- rutile TiO2 with 2 Lu for Ti and 1 O vacancy in 12 formula units, lowest arrangement found, stress-free, space group Pm: r²SCAN+rVV10 (remark: not checked against measurements; the rutile cell can't hold a distortion that may lower it; 4f levels left out) calculated band gap 2.34 eV
- zinc blende Al0.83Sc0.17N in which O replaces 6.25% of the anions and 2.08% of the cation sites are vacant for charge compensation, 0 GPa, Al39Sc8N45O3 quasirandom supercell, single configuration: r²SCAN+rVV10 (remark: the same calculation in HSE06 missed its lab check) calculated band gap (counting any defect levels) 2.72 eV
- anatase TiO2 with 1 Ti replaced by Zr in a supercell of 8 formula units, (001) layer biaxially strained by +2%, P2 space group: PBEsol (remark: not checked against measurements) calculated band gap 2.11 eV
- vacancy-compensated La-doped Pca2₁ Hf0.5Zr0.5O2, La on 6.25% of cation sites and vacancies on 1.56% of O sites, Hf15Zr15La2O63 SQS supercell, one configuration, matched to the polar phase's (001) plane at 0% biaxial strain, own lowest-energy orientation: HSE06 on r²SCAN+rVV10 geometries (remark: not checked against measurements) calculated band gap (counting any defect levels) 5.00 eV